First-principles data

Sn4TiS8Se2 (C2/m), atomically thin sheet, 2-layer stack by HSE06+D3(BJ) -> calculated Eg 1.00 eV
Al5Co4Ta (101) (P4/mmm), d_slab = 5.6 Å by HSE06 -> calculated Eg 0.00 eV